The reaction Ru(acac)2(CO)2 → RuC12H14O6* (in which the surface's O-H bond parts; Ru(acac)2(CO)2 = bis(acetylacetonato)dicarbonylruthenium) on (0001) surface of wurtzite CoO bearing 5.7 bridging OH groups per square nanometre, representing cobalt native oxide (in-plane cell area 1.40 nm²) was studied in r²SCAN+rVV10, where its final-state (FS) bond length of the new C–O bond equals 1.28 Å.